Computed values

formula  space group  system  theory  result
BaSrTi2O6  Amm2  uniaxial [001] strain of -3%  GGA-PBEsol  strain-induced change in total energy 8.593 meV atom⁻¹; uniaxial normal stress (compression negative) -7.628 GPa
Sr3ZrTi2O9  P-3m1  [11-20]–[0001] shear strain: +1.5%  HSE06 hybrid DFT  theoretical electronic band gap 3.71 eV
RuNiSi2  P21  -3% uniaxial strain along [001]  GGA-PBEsol  unit-cell edge length a 4.599 Å; b-axis lattice constant 4.655 Å; lattice constant c 4.423 Å; ρ 7.574 g/cm3; nearest-neighbor distance averaged over all atoms 2.347 Å; shortest Ru nearest-neighbour distance 2.376 Å
HfZrSi2O8  Immm  -  SevenNet-0 (machine-learned potential)  formation enthalpy -2.89 eV atom⁻¹